Calculated properties

1. K2Gd4Cu4S9 [C2/m]: r2SCAN shifted to the HSE06 gap calculated absorption onset relative to the band gap 0.95 eV, direct absorption onset at α = 10 μm⁻¹ 3.08 eV, α_direct at λ = 589 nm 0.42 per μm, maximum theoretical PV efficiency for a 0.5-micrometer-thick absorber (direct absorption only) 10.2 %